Simulation summary

At the r²SCAN level, NaCa$_2$SmS$_4$ (No. 65) shows a density of 3.40 g/cm³ and an energy above competing phases of 1 meV/atom.